At the AM05 level, a neutral copper-on-palladium antisite defect (8-fold site) in AgCu<sub>2</sub>Pd<sub>3</sub> (P4/mmm) (24-atom cell) shows a DOS within ~0.4 eV of E<sub>F</sub> of 0.822 states/eV per atom.
At the LDA (VWN) level, Co<sub>2</sub>CuF<sub>8</sub>Sr (Cmmm) shows a largest on-site spin moment of 2.657 μB.